DFT results

1. KLi2Sb in Fm-3m: HSE03 calculated band gap 1.92 eV
2. Mo3C in Immm: LDA (remark: doubtful: it includes the strain energy of another functional's geometry) energy of formation -0.02 eV/atom